Simulation summary

CuLiSi2B12 (R3m) by DFT-r2SCAN => density 3.03 g/cm³, energy above competing phases 121 meV/atom, cohesive energy 5.57 eV/atom
AlGaZnO4 (Imma), Au interstitial defect (Au_i) by a hydrogen-like model (on r2SCAN's band mass) (remark: a hydrogen-like estimate) => defect's donor level, below the conduction-band bottom 0.05 eV
TlSe-type InTlTe2, H interstitial defect (H_i) by r2SCAN, against HSE06's band edges => defect's donor level, below the conduction-band bottom 0.09 eV, defect's acceptor level, above the valence-band top 1.05 eV, defect's deepest level, from the nearer band edge 0.09 eV, formation energy of interstitial H⁺ at the valence-band top 0.99 eV
Zr3C2Cl2 (R-3m) by DFT-r2SCAN => density 5.05 g/cm³, energy above competing phases -15 meV/atom, cohesive energy 6.53 eV/atom, states at Fermi level 0.21 per eV per atom
Li2MgFe2Ti5N10 (Cm) by DFT-r2SCAN => bulk modulus 206 GPa
Ti2Th2La2RbCsO12 (P1) by DFT-r2SCAN => flatness of the equilibrium shape 1.07, share of the equilibrium shape on its main form of face 21 %, sphericity of the equilibrium shape 0.92
CaGd3Y4N8 (I4/mmm) by DFT-r2SCAN => largest atomic moment 6.89 μB, magnetisation 0.97 T, size of the spin polarisation at Fermi level 91 %, lead of parallel spins over the best other order 13 meV per magnetic atom
V3WRe5Al (P4mm) by DFT-r2SCAN => shear modulus 137 GPa, Young's modulus 354 GPa